DFT results

## α-alumina (R-3c, No. 167), Mo-for-Al substitution, total magnetization (μB): 1 for q = -2, 0 for q = -3
DD-r2SCAN results
remark: such values missed their lab check
vertical absorption energy for exciting an electron from the defect at charge -3 to the conduction band: 2.08 eV
vertical emission energy for radiative hole capture at charge state -3: 8.07 eV

## bilayer of ZrSSe (Se-Zr-S from the bottom) on GaSe sliding from AbbA BcA to AbbA CaB stacking, stacking order: bottom → top, anions: uppercase, in-plane lattices: strained to match
rev-vdW-DF2 results
remark: not checked against measurements
lattice const.: 3.748 Å
change in the vacuum-to-vacuum electric potential difference, top minus bottom: 119.0 mV
switchable 2D sheet polarization (half the size of the change in dipole per area normal to the plane): 0.527 pC/m

## gallium antimonide-I, complex of a Si-for-Sb substitution and a Te-for-Sb substitution, charge 0, Cs symmetry, local vibrational mode: the 2nd highest of 3
RPBE at r2SCAN's lattice results
vibrational wavenumber in the harmonic approximation using a cell with 64 sites and a single k point: 367 cm^-1

## Ge(110) surface with Cl termination, neutral N atom on Ge's site, lateral cell area of 1.36 nm²
r2SCAN+rVV10 results
remark: includes the strain of a crowded layer
d_mean of the N–host bonds, N in the 2nd atomic layer: 2.08 Å
avg. N-host bond length (N in atomic layer 3): 2.11 Å
average nitrogen–host bond distance in the fourth atomic layer: 2.12 Å
d_avg of the N–host bonds with N in atomic layer 6: 2.13 Å
average N–host bond length in the top atomic layer with the site's Cl removed: 1.91 Å

## intermediate in the aqueous cleavage of the Si-Ge bond of SiH2-Ge on an edge of a ten-atom cage cut from silicon and capped with H, as on a (100) face, with Si elsewhere (a cluster model of SiGe) by water, 3 further explicit waters, in pure water, direct path with no adduct; at this point: with the bond broken and a new group on the center
B3LYP-D4/C-PCM results
interatomic distance r(Si-Ge) for the bond to the departing group: 4.294 Å
Si-O bond length (entering group): 1.675 Å
angle subtended at the central atom by the added group and the leaving group: 41 °

## bare tetragonal SrTiO3(001), TiO2-ended, ordered monolayer of the phosphonic acid C12H27O3P (R-PO(OH)2 → RPO3H* + H*, R = dodecyl, H* on a surface anion)
BEEF-vdW on rev-vdW-DF2 geometries results
remark: not checked against measurements; a small difference, which magnifies errors; at one density or more, a proton has passed between the heads, so the equation gives their average form
incremental reaction energy per added molecule (3.30 → 4.95 nm⁻², negative if exothermic): -1.0 eV

## amorphous In-Ga-Zn-O (In:Ga:Zn = 1:3:6), Zn atom (bonded to 4 O; 3.90 Å from the defect) at an O vacancy with one H 2.9 Å away (charge -1; as H on metal; the missing O was bonded to 1 Ga and 3 Zn; the metals nearest to the vacant site are Zn at 1.7 Å, Ga at 1.7 Å, Zn at 1.7 Å, Zn at 2.6 Å and Zn at 2.9 Å)
DFT (r2SCAN) results
remark: not checked against measurements; a learned potential made the glass; metals trap two of the electrons, and in HSE06 such forms are almost never as stable as charge +1; without the cell's charged background, about 0.2 eV higher per unit of positive charge; with the core hole its sign may differ
initial-state Zn 1s core-level binding energy shift relative to the Zn average in the defect-free film: -0.28 eV
defect-induced initial-state shift in the Zn 1s binding energy of the same atom: 0.00 eV

## a-InZnO (In:Zn = 1:2), Zn atom (bonded to 4 O; 2.49 Å from the defect) at an O vacancy holding two H (charge +2; as one H on metal and a hydroxyl; the missing O was bonded to 1 In and 3 Zn; nearest metals Zn at 1.7 Å, In at 1.9 Å, Zn at 2.2 Å, Zn at 2.7 Å and In at 3.3 Å)
LAK on r2SCAN geometries results
remark: such values missed their lab check; a learned potential made the glass
nuclear quadrupole coupling constant C_Q of ⁶⁷Zn: 34.4 MHz

## gas-to-solid reaction forming one MoSi2(s) from MoO2Cl2(g) and 10 SiHCl3(g), with 8 SiCl4(g), 3 H2(g) and 2 H2O(g) as by-products
RPBE//rev-vdW-DF2 results
remark: this method missed its lab check, putting depositions too far uphill
ZPE-uncorrected reaction energy (electronic energies only): -1.25 eV
free energy change of the reaction at 200 °C, 1 bar of each gas: -1.30 eV
free energy change of the reaction at 300 °C, 1 bar of each gas: -1.34 eV
free energy change of the reaction at 400 °C, 1 bar of each gas: -1.39 eV

## antipolar orthorhombic (Pbca) Hf0.5Zr0.5O2 with Ga on 3.12% of the cation sites and P on 3.12% of the cation sites, stress-free, one quasi-random Hf15Zr15GaPO64 cell
HSE06 on r2SCAN+rVV10 geometries results
remark: not checked against measurements
calculated Eg (counting any defect levels): 5.43 eV

## Mo (Im-3m), ordered alloy with Al on 1 of 16 Mo sites, neutral Mo15Al cell of symmetry Pm-3m
DFT (r2SCAN) results
remark: good to about 1 Å³
volume change per Al atom relative to the pure host: -1.3 Å^3

## YAG (YAG) (Ia-3d, No. 230), Ce-for-Y substitution
DD-RSH-CAM results
remark: not checked against measurements
ZPL (h⁺ capture at q = 0): 4.20 eV
relaxation energy E_rel (hole capture, initial charge 0): 1.27 eV
average vibrational quantum for hole capture by a center of charge 0: 74 meV
lower-bound Huang-Rhys factor for capture of a hole by the defect with charge 0: 17.3
classical barrier for nonradiative hole capture in charge state 0: 1.68 eV
luminescence band maximum for radiative capture of a hole by the defect with charge 0: 2.93 eV

## isolated Mg(ads) at step B (triangular microfacet) of Au(111)
transition-state theory on PBEsol with r2SCAN+rVV10's prefactor results
remark: the same calculation in r2SCAN+rVV10 missed its lab check on barriers; the prefactor is assumed, and may be tenfold off
single-path rate of adatom descent at the step via atomic exchange at 25 °C: 1.7e+10 s⁻¹
single-path rate of adatom descent at the step via atomic exchange at 100 °C: 4.5e+10 s⁻¹

## one HF molecule on free-standing graphene with an N_4V_2 defect (a divacancy whose 4 rim atoms are N)
HSE06-D3(BJ) on r2SCAN+rVV10 geometries results
remark: r2SCAN+rVV10 missed its lab check on the few such cases measured; partly strain, at r2SCAN+rVV10's lattice constant
ΔE (free gas → permeation TS): 3.60 eV
translocation barrier measured from the physisorption minimum: 4.19 eV

## amorphous In-Ga-Zn-O (In:Ga:Zn = 5:1:6), In atom (bonded to 5 O; 3.15 Å from the defect) at interstitial H (charge +1; as a hydroxyl; nearest metals In at 2.6 Å, In at 2.7 Å, In at 2.7 Å, Zn at 2.9 Å and Ga at 2.9 Å)
HSE06 on r2SCAN geometries results
remark: such values missed their lab check, which had only other elements; a learned potential made the glass; includes a lasting rearrangement of the glass
quadrupole coupling constant C_Q of ¹¹⁵In: 116 MHz

## an adlayer of atomic Al on Al/Cu-terminated η2-CuAl(001) (axes b < c < a), 1.23 nm² cell
r2SCAN+rVV10//rev-vdW-DF2 results
remark: not checked against measurements; the surface itself rearranges
average formation energy per adsorbed species at 16.2 per square nanometre, referred to solid aluminum: 0.05 eV